[HSE] orthorhombic MgThS3 (Cmcm): formation energy = -1.96 eV/atom
[r²SCAN+rVV10] orthorhombic Cs2Ni3Se4 (Fmmm): formation energy = -0.78 eV/atom
[r²SCAN] monoclinic calcium thiocyanate (C2/m): formation energy = -0.47 eV/atom
[r²SCAN+rVV10] monoclinic NbOBrCl (C2): formation energy = -1.95 eV/atom
[r²SCAN] rhombohedral Ca2Pt3Si (R-3m): formation energy = -1.06 eV/atom
[r²SCAN] orthorhombic LiAgHgI4 (P222): formation energy = -0.64 eV/atom
[r²SCAN] tetragonal ordered Hg0.5Cd0.5 (P4/mmm): formation energy = 0.01 eV/atom; vs lab value: Hg0.5Cd0.5 (β): formation enthalpy -0.0451 eV/atom (298 K, relative to liquid Hg)
[r²SCAN] Rb2Cd2SnSb (P4mm): formation energy = -0.35 eV/atom
[HSE] rhombohedral NaAuI2 (R-3m): formation energy = -0.75 eV/atom
[r²SCAN] rhombohedral Nb4BAs3 (R3m): formation energy = -0.78 eV/atom
[r²SCAN+D4] tetragonal zinc cyanamide (I-42d): formation energy = -0.17 eV/atom
[r²SCAN] cubic Lu3In3SiF22 (Fm-3m): formation energy = -3.54 eV/atom